Simulation summary

L12 TiCo$_{3}$ (space group Pm$\bar{3}$m) was studied in DFT-PBEsol, where its G-modulus equals 114 GPa and its Young's modulus of elasticity equals 294 GPa. trigonal MgCdSeS (space group P3m1) was studied in DFT (r2SCAN), where its crystal density equals 4.00 g/cm3, its energy relative to the most stable decomposition products equals 52 meV atom⁻¹ and its cohesive energy (E$_{coh}$) equals 3.23 eV per atom. ScTaGe (space group P4/nmm) was studied in DFT (r2SCAN), where its net magnetic moment μ equals 0.19 μB per atom. Within DFT (r2SCAN), triclinic Er$_{4}$Zr$_{3}$O$_{12}$ (space group P$\bar{1}$) (remark: 4f moments left out) is found to have a net magnetic moment μ of 0.00 μB per atom.